We ran r²SCAN on Au4Cu3Hg (I4/mmm) (lattice parameters set to Au4Cu3Zn values) and found that its density of states within about 0.2 eV of the Fermi energy is 0.270 states/eV per atom. We ran LAK on NaFe2BiO6 (R3) (spin polarisation off) and found that its density of states within about 0.2 eV of the Fermi energy is 1.363 states/eV per atom.